Computed values

r²SCAN + spin-orbit coupling predicts that holes in AgMgGaF6 (P-31c) (remark: The holes are so heavy that they may hop rather than move in bands, which the calculation assumes) has a Seebeck coefficient (1e+18 cm⁻³ doping, 300 K) of 808 μV K⁻¹, a Seebeck coefficient (1e+19 cm⁻³ doping, 300 K) of 610 μV K⁻¹, a Seebeck coefficient (1e+20 cm⁻³ doping, 300 K) of 412 μV K⁻¹ and a Seebeck coefficient (1e+21 cm⁻³ doping, 300 K) of 212 μV K⁻¹.
r²SCAN + spin-orbit coupling gives electrons in tetragonal ThCu2Si2 (I4/mmm) (remark: The undoped crystal's own electrons and holes change the coefficient by 10 μV/K or more up to 10²¹ per cm³ at 300 K, up to 10²¹ at 600 K and up to 10²¹ at 900 K, and the second set's often at heavier doping and lower temperature too. Those values, of which some even have their sign reversed, hang on the overlap, and on giving electrons and holes the same relaxation time. r2SCAN can close a real gap) a Seebeck coefficient (1e+18 cm⁻³ doping, 300 K) of 3 μV K⁻¹, a Seebeck coefficient (1e+19 cm⁻³ doping, 300 K) of 3 μV K⁻¹, a Seebeck coefficient (1e+20 cm⁻³ doping, 300 K) of 3 μV K⁻¹ and a Seebeck coefficient (1e+21 cm⁻³ doping, 300 K) of -2 μV K⁻¹.
HSE06 + spin-orbit coupling predicts that holes in trigonal BaGaGeH (P3m1) has a Seebeck coefficient (1e+18 cm⁻³ doping, 300 K) of 348 μV K⁻¹, a Seebeck coefficient (1e+19 cm⁻³ doping, 300 K) of 186 μV K⁻¹, a Seebeck coefficient (1e+20 cm⁻³ doping, 300 K) of 88 μV K⁻¹ and a Seebeck coefficient (1e+21 cm⁻³ doping, 300 K) of 39 μV K⁻¹.
r²SCAN + spin-orbit coupling predicts that electrons in trigonal Mg3Sb2 (magnesium antimonide) (P-3m1) (remark: The undoped crystal's own electrons and holes change the coefficient by 10 μV/K or more up to 10¹⁸ per cm³ at 600 K and up to 10¹⁹ at 900 K, and the second set's often at heavier doping and lower temperature too. Those values hang on the gap, and on giving electrons and holes the same relaxation time. r2SCAN usually makes a gap too narrow. HSE06 gives these bands a gap of 0.48 eV) has a Seebeck coefficient (1e+18 cm⁻³ doping, 300 K) of -497 μV K⁻¹, a Seebeck coefficient (1e+19 cm⁻³ doping, 300 K) of -302 μV K⁻¹, a Seebeck coefficient (1e+20 cm⁻³ doping, 300 K) of -128 μV K⁻¹ and a Seebeck coefficient (1e+21 cm⁻³ doping, 300 K) of -41 μV K⁻¹.
HSE06 + spin-orbit coupling predicts that electrons in monoclinic YZrF7 (P21) has a Seebeck coefficient (1e+18 cm⁻³ doping, 300 K) of -674 μV K⁻¹, a Seebeck coefficient (1e+19 cm⁻³ doping, 300 K) of -476 μV K⁻¹, a Seebeck coefficient (1e+20 cm⁻³ doping, 300 K) of -281 μV K⁻¹ and a Seebeck coefficient (1e+21 cm⁻³ doping, 300 K) of -106 μV K⁻¹.
HSE06 + spin-orbit coupling predicts that holes in R-niobium pentoxide has a Seebeck coefficient (1e+18 cm⁻³ doping, 300 K) of 669 μV K⁻¹, a Seebeck coefficient (1e+19 cm⁻³ doping, 300 K) of 471 μV K⁻¹, a Seebeck coefficient (1e+20 cm⁻³ doping, 300 K) of 276 μV K⁻¹ and a Seebeck coefficient (1e+21 cm⁻³ doping, 300 K) of 113 μV K⁻¹.
r²SCAN + spin-orbit coupling predicts that holes in monoclinic Li4Ba3Sn8 (C2/m) (remark: The undoped crystal's own electrons and holes change the coefficient by 10 μV/K or more up to 10²⁰ per cm³ at 300 K, up to 10²¹ at 600 K and up to 10²¹ at 900 K, and the second set's often at heavier doping and lower temperature too. Those values, of which some even have their sign reversed, hang on the overlap, and on giving electrons and holes the same relaxation time. r2SCAN can close a real gap. HSE06 gives these bands no gap) has a Seebeck coefficient (1e+18 cm⁻³ doping, 300 K) of -37 μV K⁻¹, a Seebeck coefficient (1e+19 cm⁻³ doping, 300 K) of -37 μV K⁻¹, a Seebeck coefficient (1e+20 cm⁻³ doping, 300 K) of -35 μV K⁻¹ and a Seebeck coefficient (1e+21 cm⁻³ doping, 300 K) of 31 μV K⁻¹.
r²SCAN + spin-orbit coupling predicts that electrons in rhombohedral LuCuO2 (R-3m) has a Seebeck coefficient (1e+18 cm⁻³ doping, 300 K) of -452 μV K⁻¹, a Seebeck coefficient (1e+19 cm⁻³ doping, 300 K) of -258 μV K⁻¹, a Seebeck coefficient (1e+20 cm⁻³ doping, 300 K) of -99 μV K⁻¹ and a Seebeck coefficient (1e+21 cm⁻³ doping, 300 K) of -56 μV K⁻¹.
HSE06 + spin-orbit coupling predicts that electrons in triclinic Ti4SnO10 (P-1) has a Seebeck coefficient (1e+18 cm⁻³ doping, 300 K) of -562 μV K⁻¹, a Seebeck coefficient (1e+19 cm⁻³ doping, 300 K) of -366 μV K⁻¹, a Seebeck coefficient (1e+20 cm⁻³ doping, 300 K) of -185 μV K⁻¹ and a Seebeck coefficient (1e+21 cm⁻³ doping, 300 K) of -75 μV K⁻¹.
r²SCAN + spin-orbit coupling gives electrons in tetragonal MgZnSi2As4 (I-4) a Seebeck coefficient (1e+18 cm⁻³ doping, 300 K) of -403 μV K⁻¹, a Seebeck coefficient (1e+19 cm⁻³ doping, 300 K) of -222 μV K⁻¹, a Seebeck coefficient (1e+20 cm⁻³ doping, 300 K) of -113 μV K⁻¹ and a Seebeck coefficient (1e+21 cm⁻³ doping, 300 K) of -40 μV K⁻¹.
r²SCAN + spin-orbit coupling predicts that holes in BaAl4O7 (C2/c) has a Seebeck coefficient (1e+18 cm⁻³ doping, 300 K) of 683 μV K⁻¹, a Seebeck coefficient (1e+19 cm⁻³ doping, 300 K) of 484 μV K⁻¹, a Seebeck coefficient (1e+20 cm⁻³ doping, 300 K) of 284 μV K⁻¹ and a Seebeck coefficient (1e+21 cm⁻³ doping, 300 K) of 67 μV K⁻¹.
HSE06 + spin-orbit coupling predicts that holes in AlVO4 (C2221) has a Seebeck coefficient (1e+18 cm⁻³ doping, 300 K) of 766 μV K⁻¹, a Seebeck coefficient (1e+19 cm⁻³ doping, 300 K) of 567 μV K⁻¹, a Seebeck coefficient (1e+20 cm⁻³ doping, 300 K) of 369 μV K⁻¹ and a Seebeck coefficient (1e+21 cm⁻³ doping, 300 K) of 172 μV K⁻¹.
r²SCAN + spin-orbit coupling predicts that holes in rhombohedral Zn3Al2S6 (R3) has a Seebeck coefficient (1e+18 cm⁻³ doping, 300 K) of 620 μV K⁻¹, a Seebeck coefficient (1e+19 cm⁻³ doping, 300 K) of 422 μV K⁻¹, a Seebeck coefficient (1e+20 cm⁻³ doping, 300 K) of 226 μV K⁻¹ and a Seebeck coefficient (1e+21 cm⁻³ doping, 300 K) of 64 μV K⁻¹.
HSE06 + spin-orbit coupling gives electrons in monoclinic InSb2S4Cl (C2/m) a Seebeck coefficient (1e+18 cm⁻³ doping, 300 K) of -522 μV K⁻¹, a Seebeck coefficient (1e+19 cm⁻³ doping, 300 K) of -326 μV K⁻¹, a Seebeck coefficient (1e+20 cm⁻³ doping, 300 K) of -135 μV K⁻¹ and a Seebeck coefficient (1e+21 cm⁻³ doping, 300 K) of -18 μV K⁻¹.
HSE06 + spin-orbit coupling gives holes in orthorhombic Ba2In2O5 (barium indate) (Ima2) a Seebeck coefficient (1e+18 cm⁻³ doping, 300 K) of 520 μV K⁻¹, a Seebeck coefficient (1e+19 cm⁻³ doping, 300 K) of 322 μV K⁻¹, a Seebeck coefficient (1e+20 cm⁻³ doping, 300 K) of 127 μV K⁻¹ and a Seebeck coefficient (1e+21 cm⁻³ doping, 300 K) of 16 μV K⁻¹.
HSE06 + spin-orbit coupling gives holes in tetragonal Hf2TiNi4Sb4 (I-42m) a Seebeck coefficient (1e+18 cm⁻³ doping, 300 K) of 532 μV K⁻¹, a Seebeck coefficient (1e+19 cm⁻³ doping, 300 K) of 334 μV K⁻¹, a Seebeck coefficient (1e+20 cm⁻³ doping, 300 K) of 141 μV K⁻¹ and a Seebeck coefficient (1e+21 cm⁻³ doping, 300 K) of 63 μV K⁻¹.